Calculations on the band of the rock of CH3 bonded to N (the 3rd highest in wavenumber of 3 such; 2 modes per cell) at the reacting site before the step O-H* + (O)2Hf(C5H5)(NMe2)* → (O)3Hf(C5H5)* + HNMe2 (earlier: HfCp(NMe2)3 binds at O-H and loses NMe2 as HNMe2, then the grafted group loses NMe2 as HNMe2 to another O-H) on amorphous SiO2 surface carrying 4.1 × 10¹⁴ OH/cm² (1.5 nm² supercell) with r2SCAN+rVV10 (remark: such values missed their lab check in r2SCAN+rVV10; one small patch, and a learned potential made the glass) yield a harmonic wavenumber of the band's lowest mode of 1077 cm-1 and a harmonic wavenumber of the band's highest mode of 1090 cm-1. Calculations on the band of the rock of NH2 bonded to Si (mixed with the wag of NH2 bonded to Hf and Si; the higher in wavenumber of 2 such; 2 modes per cell) at the reacting site after the step N-H* + HfBr4 → N-HfBr3* + HBr on β-Si3N4(0001) (NH2: 6.0 nm⁻², NH: 6.0 nm⁻²) (1.5 nm² supercell) with r2SCAN+rVV10 (remark: such values missed their lab check in r2SCAN+rVV10; the product may have lower forms) yield a harmonic wavenumber of the band's lowest mode of 886 cm-1, a harmonic wavenumber of the band's highest mode of 902 cm-1, a harmonic wavenumber (as seen by a field normal to the surface) of 902 cm-1 and a harmonic wavenumber (as seen by a field parallel to the surface) of 894 cm-1.